DFT results

Crystal; Case; Method; Remark; Result
dehydrated amorphous SiO2 with strained, exposed Si sites and 1.4 free OH/nm²; "N atom (bonded to 2 C and Zr; one of 3 alike) of intact adsorbed Zr(NEtMe)4, adsorbed at an areal density of 0.69/nm²"; r2SCAN+rVV10; "one small patch, and a learned potential made the glass; the surface is metastable, as it has a lower form; at best metastable, as a reacted form is lower"; "d(N–C) 1.45 angstrom; d(N–Zr) 2.06 angstrom; height along the surface normal, measured from the adsorbate-free slab's topmost heavy atom 2.0 angstrom"
clean C54-TiSi2(001); "N atom (in C2H6N; bonded to 2 C, and to Ti of the surface) of reacted ZrCp(NMe2)3 (split into C9H17N2Zr (on Si and Ti) and C2H6N (on Ti)), adsorbed at an areal density of 0.64/nm²"; r2SCAN+rVV10; "the thin slab distorts; the surface is metastable, as it has a lower form; other products may be lower"; "d(N–C) 1.46 angstrom; d(N–Ti_surf) 2.01 angstrom; height along the surface normal, measured from the adsorbate-free slab's topmost heavy atom 2.2 angstrom"
bare W(110); N atom (bonded to 3 C, and to W of the surface) of intact adsorbed NEt3, coverage 0.88 per nm²; r2SCAN+rVV10; -; "d(N–C) 1.50 angstrom; d(N–W_surf) 2.49 angstrom; height along the surface normal, measured from the adsorbate-free slab's topmost heavy atom 2.6 angstrom"
(010) β-Ga2O3 hydroxylated to 5.8 bridging and 5.8 terminal OH/nm²; "N atom (in C4H13N2OSn; bonded to 2 C and Sn) of the adsorbed product of the step O-Sn(NMe2)3* + H2O → O-Sn(NMe2)2(OH)* + HNMe2 (earlier: Sn(NMe2)4 binds at O-H and loses NMe2 as HNMe2), adsorbed at an areal density of 0.73/nm²"; r2SCAN+rVV10; the product may have lower forms; "d(N–C) 1.45 angstrom; d(N–Sn) 2.06 angstrom; height along the surface normal, measured from the adsorbate-free slab's topmost heavy atom 2.1 angstrom"